Calculated properties

According to HSE, orthorhombic astatine monobromide in Cmc2₁, no. 36 has a computed E_gap of 1.52 eV. According to r²SCAN, cubic Zr₂CuZn intermetallic in Fm3̄m, no. 225 has a computed E_gap of 0.00 eV. At the r²SCAN level, monoclinic Ta₇O₁₆(BO₃) in Pm, no. 6 shows a computed E_gap of 2.75 eV. At the r²SCAN level, tetragonal scandium aluminum silicide (Sc₂AlSi₂) in P4/mbm, no. 127 shows a computed E_gap of 0.00 eV. According to HSE, MgGa2SiAs4 in I-42m has a computed E_gap of 1.53 eV. At the evGW0 level, Ge3N4 in I-43d shows a computed E_gap of 3.86 eV. At the r²SCAN level, cubic tin germanide (Sn₁₃Ge₄) in Fd3̄m, no. 227 shows a computed E_gap of 0.61 eV. According to HSE, trigonal Ba₃Bi₂TeO₉ in P3̄c1, no. 165 has a computed E_gap of 3.11 eV.